{"formula": "Zn4Pt3", "sg": "R-3m", "xc": "SevenNet-l3i5 (machine-learned potential)", "bulk modulus B [GPa]": 143}
{"formula": "ReV4", "sg": "I4/m", "xc": "PET-OMat-S (machine-learned potential)", "formation energy [eV per atom]": -0.21}
{"formula": "YAg2Pb2", "sg": "I4/mmm", "xc": "HSE12s", "electronic density of states near the Fermi level (within about 0.2 eV) [states/eV per atom]": 0.275}
{"formula": "wurtzite-derived β-GaCuO2", "case": "-1.6% biaxial strain in the (010) plane", "xc": "DFT-PBEsol", "E_strained − E_unstrained [meV atom⁻¹]": 2.600, "direction-averaged in-plane stress σip (positive for tension) [GPa]": -2.046}
{"formula": "Ag2InAlS2TeSe", "sg": "P1", "xc": "PET-MAD-S 1.6 (machine-learned potential)", "remark": "without LO-TO splitting", "maximum zone-center phonon frequency (no LO-TO splitting) [cm⁻¹]": 431}
{"formula": "V2Nb2Si3", "sg": "C2/m", "xc": "DFT-r2SCAN", "avg. NN distance at the Si site (6 neighbors) [angstrom]": 2.466}
{"formula": "In6Au2Pd", "sg": "C2/m", "case": "C2/m order", "xc": "DFT-PBEsol", "electronic density of states near the Fermi level (within about 0.4 eV) [states/eV per atom]": 0.343, "configurational energy (Immm ordering taken as zero) [meV atom⁻¹]": -0.354}
{"formula": "ordered CdS0.5Te0.5", "sg": "I-42d", "xc": "DD-RSH-CAM", "calculated min. direct gap [eV]": 1.676}
{"formula": "P", "sg": "R-3m", "experiment": "P (black phosphorus, Cmce): electron mass 0.291 m_e (single crystal, cyclotron mass, field perpendicular to ac plane, 1.3-3.2 meV, cyclotron resonance)", "xc": "rVV10", "CBM effective mass [m₀]": 0.45}
{"formula": "CS14", "sg": "R-3m", "case": "at 0.5 GPa", "xc": "HSE06+D3", "lowest zone-center optical phonon frequency (negative if imaginary) [cm⁻¹]": 29.55}
{"formula": "V6HfP4", "sg": "P-6m2", "case": "on the lattice of HfCr6P4", "xc": "DFT-PBEsol", "elastic tensor component C33 [GPa]": 383.8, "elastic tensor component C44 [GPa]": 127.5, "νH": 0.354, "polycrystalline longitudinal elastic wave velocity vl [km s⁻¹]": 7.483, "transverse acoustic velocity vT in polycrystalline form [km s⁻¹]": 3.559, "Debye characteristic temperature from elastic data [K]": 519.3}
{"formula": "Al6AsS4", "sg": "Cmcm", "xc": "DFT-PBEsol", "ρ_calc [g/cm3]": 2.954, "mean nearest-neighbour distance [angstrom]": 2.469, "a [angstrom]": 3.337, "b [angstrom]": 11.24, "unit-cell parameter c [angstrom]": 21.88, "mean radius of the first coordination shell around the aluminum site [angstrom]": 2.596}
{"formula": "CoTi3S6", "sg": "R3", "case": "R3 order with 50% unlike pairs", "experiment": "Co0.3333TiS2 (alloy): band gap 0 eV (a metal, no gap)", "xc": "DFT-HSE06", "calculated energy gap [eV]": 0.00}
{"formula": "LaF3", "sg": "P63/mmc", "xc": "TASK", "median optical transition energy [eV]": 14.03}
{"formula": "Ga3AuZr2", "sg": "R-3m", "xc": "SOGGA11", "atomic volume [Å³ per atom]": 18.0}
{"formula": "Fe4Ni5", "sg": "I4/m", "xc": "DFT-PBEsol", "a [angstrom]": 8.657, "unit-cell parameter c [angstrom]": 2.603, "ρ_calc [g/cm3]": 8.797, "mean nearest-neighbour distance [angstrom]": 2.424}